| formula | symmetry | system | method | remark | result |
|---|---|---|---|---|---|
| the aqueous cleavage of the In-P bond of In(OH)2(H2O)-PH2 (a cluster model of InP) by water | - | 3 further explicit waters, in pure water, hydrolysis | PBE0-D3(BJ)/SMD//B3LYP-D4 | this method missed its lab check; the change with temperature is unreliable; rough, as its top isn't a saddle; the metal has fewer neighbors than in many solids, so may react far more easily than its film; the metal may hold too few waters; ωB97M-V's barriers on metals are below measured ones | log10 of the Eyring rate per bond in s⁻¹ (80 °C, in pure water) -3.2; log10 of the Eyring rate per bond in s⁻¹ (160 °C, in pure water) -1.6 |
| gaseous SnF⁺ | - | singlet, cation of: tin monofluoride | ωB97X-D3(BJ) | - | Sn-F distance 1.874 Å |
| Ga- and F-doped o-Hf₀.₅Zr₀.₅O₂ (Pca2₁), Ga on 3.12% of cation sites and F on 1.56% of anion sites | - | zero stress, one Zr₁₆Hf₁₅GaO₆₃F SQS supercell, coherent switching, oxygen moving across the cation planes, Pbcm pathway | DFT (PBEsol) | the same calculation in r2SCAN+rVV10 missed its lab check; real films switch at far lower fields | intrinsic coercive field from the path's steepest slope (forward) 14.7 MV/cm; intrinsic coercive field from the path's steepest slope (backward) 14.7 MV/cm |
| Hf3Au2Al | Fd-3m | r2SCAN structure | HSE06 + Boltzmann transport with a constant mean free path | the same calculation in r2SCAN missed its lab check | ordinary weak-field Hall coefficient at 295 K (negative if electron-like) -0.495 ×10⁻¹⁰ m³/C |
| elemental tantalum (Ta) | Im3̄m | Cr substituting for Ta at the unstable stacking fault for 1/2[11̄1] slip on (110) | DFT (r2SCAN) | not checked against measurements | segregation energy (on the site nearest the fault plane, negative if bound) 0.037 eV; segregation energy (on the lowest site near the fault, negative if bound) 0.016 eV; change in the fault energy per 1% of sites (estimated for a dilute random solution) 4.2 mJ/m² |
| zinc-blende InP | F-43m | O on P's site, charge 0, spin 1/2, about Td symmetry, nucleus: P with 4 In at 2.56 to 2.57 Å, 8.32 Å from the atom with the most spin, mean of 12 alike | DD-PBE0 on HSE06 geometries | - | net spin on the atom (in its Voronoi cell) 0.007 electrons |
| NH3 adsorbed on Al-terminated Al3Ti(110) | - | - | detailed balance with unit sticking on optB88-vdW//rev-vdW-DF2 | the same calculation in rev-vdW-DF2 missed its lab check on binding energies | log10 of the desorption rate constant in s⁻¹ (200 °C) 7.0; log10 of the desorption rate constant in s⁻¹ (300 °C) 8.3; log10 of the desorption rate constant in s⁻¹ (400 °C) 9.2 |
| aluminium nitride (AlN) | - | nitrogen-site vacancy complexed with an aluminum-site vacancy, charge -2, atom: Al with 4 N at 1.78 to 1.92 Å, 3.1 Å from the defect | r2SCAN ΔSCF | such values missed their lab check, which had only other elements | core-level Al 2p binding-energy shift (relative to the perfect crystal) -1.39 eV; initial-state part of the Al 2p shift (relative to the perfect crystal) -1.37 eV; final-state (screening) part of the Al 2p shift (relative to the perfect crystal) -0.02 eV |
| amorphous InGaZnO4 | - | In atom (bonded to 6 O at 2.10 to 2.61 Å), defect-free, quenched sample 7 | LAK on r2SCAN geometries | such values missed their lab check, which had only other elements; a learned potential made the glass | quadrupole coupling C_Q of ¹¹⁵In -224 MHz |
| dissociative ionization of gas-phase IF₄ by electron impact to give IF₃⁺ + F + 2e⁻ | - | - | CCSD(T)//ωB97X-D3(BJ) | not checked against measurements | thermochemical threshold energy at 0 K 12.93 eV |
| a-Ta₂O₅ with an OH site density of 4.7 sites/nm² | - | reaction [C4H9O3P]H* + MoO2Cl2 → [C4H9O3P]MoO2Cl* + HCl at a full inhibitor layer of butylphosphonic acid (bound by BuPO3H2 + OH* → PC4H10O3* + H2O; 4.7 per nm²), A = 1.27 nm², P = 10 Pa | transition-state theory on r2SCAN+rVV10 | not checked against measurements; one patch of a glass that a learned potential made; the slab has a lower form; with estimated vibrations | Arrhenius activation energy of the reaction from the adsorbed state (400 °C) 0.98 eV; log10 of the prefactor of the reaction from the adsorbed state in s⁻¹ (400 °C) 12.6; log10 of the rate constant of the reaction from the adsorbed state in s⁻¹ (400 °C) 5.2; log10 of the reverse rate constant in s⁻¹ (400 °C) 12.4; log10 of the reaction probability per collision (400 °C) -8.7 |
| anatase TiO₂ co-doped with 1 Sr substituting for Ti and 2 interstitial H per 16 formula units | - | most stable arrangement identified, C2 cell fully relaxed at 0 GPa, ideal anatase axis convention with a ≤ b | r2SCAN+rVV10 | this method missed its lab check | soft-mode frequency along a 254 cm-1; soft-mode frequency along b 254 cm-1; soft-mode frequency along c 325 cm-1; soft-mode share of the ionic permittivity along a 0.10; soft-mode share of the ionic permittivity along b 0.10; soft-mode share of the ionic permittivity along c 0.16 |
| SiCH3 adsorbed on Si-terminated CoSi2(111) | - | - | rev-vdW-DF2 | - | net Bader charge on the adsorbate 0.34 e; work function change on adsorption (one adsorbate per 1.12 nm²) -0.49 eV; highest harmonic wavenumber of the adsorbate 3034 cm-1 |
| V_O with 2 added H near the a-HfO₂/a-InGa₃Zn₂O₈ interface | - | a-HfO₂ side of interface 1, d = 0.2 Å | hybrid DFT (HSE06) | one site in one model; includes a wider rearrangement of the stack; a lower structure may be missing; not checked against measurements | binding energy (positive if bound) relative to 2 free H atoms (charge +2 before and after) 4.11 eV |
| organosilicate glass (SiCOH) with CH2 as a quarter of its bridges (modelled as Si32C16O48H32) | - | one H2O molecule, at one cell's bottleneck, in a ring of 9 Si, 3 C and 6 O atoms, centred 0.74 Å from the nearest atom of the undisturbed glass, closest contact H to H 1.85 Å, at the transition state | r2SCAN+rVV10 | the glass is a bond-switching model | harmonic wavenumber of the guest with the glass held still (highest mode) 3830 cm-1; harmonic wavenumber of the guest with the glass held still (2nd highest mode) 3680 cm-1; harmonic wavenumber of the guest with the glass held still (3rd highest mode) 1590 cm-1; harmonic wavenumber of the guest with the glass held still (4th highest mode) 580 cm-1; harmonic wavenumber of the guest with the glass held still (5th highest mode) 520 cm-1; harmonic wavenumber of the guest with the glass held still (6th highest mode) 240 cm-1 |
| CF₂/a-SiO₂ (2.1 OSiMe3 nm⁻², 2.1 OH nm⁻²) | - | undissociated, 0.69 molecules/nm² | RPBE-D3//r2SCAN+rVV10 | not checked against measurements; one small patch, and a learned potential made the glass; the surface is metastable, as it has a lower form; at best metastable, as a reacted form is lower in r2SCAN+rVV10 | adsorption energy (negative if bound) -0.16 eV |
| interstitial Mg in organosilicate glass (SiCOH) where methyl groups number one-third of the Si atoms | - | q = 0, ensemble mean over amorphous models, lowest-energy site in each | DFT (r2SCAN) | not checked against measurements; the glass is a bond-switching model | solution energy (against bulk Mg) 0.68 eV; solution energy (against a free Mg atom) -1.03 eV |
| the gas-phase dissociation Mo(EtCp)(CO)2⁻ → Mo(EtCp)(CO)⁻ + CO | - | - | ωB97M-V//ωB97X-D3(BJ) | not checked against measurements; a ground state's spin is unsure | dissociation energy at 0 K 2.74 eV |
| O-site vacancy in amorphous quaternary In–Ga–Zn–O, In:Ga:Zn = 1:4:1 | - | 174-atom supercell, sample 2 | HSE06 + transition-state theory with r2SCAN prefactors | a learned potential made the glass; not checked against measurements | log10 of the defect's diffusivity in cm²/s (charge +2, at 100 °C) -17.3; log10 of the defect's diffusivity in cm²/s (charge +2, at 200 °C) -14.0; log10 of the defect's diffusivity in cm²/s (charge +2, at 300 °C) -11.9; log10 of the defect's diffusivity in cm²/s (charge +2, at 400 °C) -10.4 |
| Al1 N2 Ti1 | I4₁/amd | fluorine interstitial defect, F_N plus the kicked-out N atom, p_HF = p_H₂ = 1 bar, competing compounds not considered | PBEsol on rescaled r2SCAN geometries | not checked against measurements | log10 of the solubility in F atoms per host atom (100 °C) -67.4; log10 of the solubility in F atoms per host atom (400 °C) -39.5; log10 of the solubility in F atoms per host atom (800 °C) -26.4 |
| 2-atom Rh cluster on Ru(0001), with a full layer of H in fcc hollows | - | lowest-energy configuration found, surface reaction allowed | RPBE | the same calculation in r2SCAN+rVV10 missed its lab check; it reacts with the surface, and a lower structure may well be missing | binding energy per atom against isolated adatoms (positive if bound) 0.43 eV; energy per atom relative to the bulk metal 1.02 eV; binding energy per atom against free atoms (positive if bound) 3.96 eV |
| gas-phase dissociation cyclohexene⁺ → C6H9⁺ (SMILES [CH]1C=CCCC1) + H | - | - | ωB97M-V//ωB97X-D3(BJ) | not checked against measurements | dissociation energy at 0 K 1.79 eV |
| copper dialuminide (CuAl₂) | I4/mcm | bromine interstitial defect, most stable site, Br next to 4 Al and 4 Cu, host Al displaced off the lattice sites, Br taken from Br2 gas | RPBE on rescaled r2SCAN geometries | not checked against measurements; the small cell strains the interstitial, raising its energy | solution energy (without zero-point energy) 2.47 eV; solution energy (with zero-point energy from r2SCAN) 2.49 eV |
| pair of neutral He and Rb atoms in vacuum | - | lowest state found, V(r)/(Z_1Z_2e²/4πε_0r) | scalar-relativistic r2SCAN | not checked against measurements | screening function (0.7 Å apart) 0.0505; screening function (0.8 Å apart) 0.0385; screening function (0.9 Å apart) 0.0303; screening function (1 Å apart) 0.0241; screening function (1.1 Å apart) 0.0192; screening function (1.2 Å apart) 0.0151 |